Formula & Symmetry & System & Functional & Result \\
\hline
ScSi & Pnma & - & MACE-MPA-0 (machine-learned potential) & isotropic shear modulus μ (Hill approximation) 70.26 GPa; Young's modulus (Voigt–Reuss–Hill average) 168.9 GPa; polycrystalline Poisson's ratio ν (Hill average) 0.202; isotropic aggregate V$_P$ 7.479 km/s; shear sound speed (polycrystalline) 4.571 km/s; Debye temperature derived from elastic moduli 573.0 K \\
Pb$_5$CoGd & #123 & lattice parameters set to GdCoIn$_5$ values & DFT-PBEsol & DOS near E$_F$ (about ±0.2 eV) 0.657 states/eV per atom; spin polarisation in the vicinity of the Fermi level -6.67 %; largest atomic spin magnetic moment 6.892 μ_B \\